First-principles data

| Formula | Space group | Theory | Remark | Aggregate shear-wave velocity VS [km s⁻¹] | ΘD (elastic) [K] |
|---|---|---|---|---|---|
| HfV2Pd2 | Cmcm | MACE-MPA-0 (machine-learned potential) | - | 1.918 | 257.2 |
| Ru3As10P2 | P-1 | SevenNet-l3i5 (machine-learned potential) | - | 2.290 | 288.4 |
| Tl2ZrCl4IBr | Cm | PET-OMAD-S (machine-learned potential) | - | 0.883 | 94.52 |
| BaIn2S2Se2 | Cccm | DFT (PBEsol) | - | 1.858 | 200.4 |
| TaNb3As4 | C2 | DFT (PBEsol) | - | 3.272 | 420.6 |
| Bi2TaNbO8 | C2 | SevenNet-0 (machine-learned potential) | - | 2.184 | 306.3 |
| K2NaSbS2Se2 | Fmm2 | DFT (PBEsol) | - | 1.407 | 155.4 |
| Mn2FeZn | P4/mmm | hybrid DFT (HSE06) | doubtful: it relaxed to a cell whose proportions differ from the given one's by over 8% | 2.919 | 391.6 |
| Na2LiNb3O6 | Cm | MACE-MPA-0 (machine-learned potential) | - | 3.450 | 512.7 |
| CdHgZn4S4Se2 | Cm | DFT (PBEsol) | - | 2.182 | 260.2 |
| Ni2PdInSn2 | Imma | PET-OMat-S (machine-learned potential) | - | 2.184 | 274.7 |
| SrCaMgPSb | Cmc2_1 | DFT (PBEsol) | - | 2.693 | 293.7 |
| Mg2Ge2P3Bi | C2 | DFT (PBEsol) | - | 2.352 | 270.6 |
| Mg3Hf2ZrNi6 | Immm | PET-OMat-S (machine-learned potential) | - | 2.511 | 339.5 |
| InAl4Sb3As2 | I-4m2 | DFT (PBEsol) | - | 2.604 | 285.7 |
| TaNb5N10 | Cm | PET-OMat-S (machine-learned potential) | - | 3.722 | 524.6 |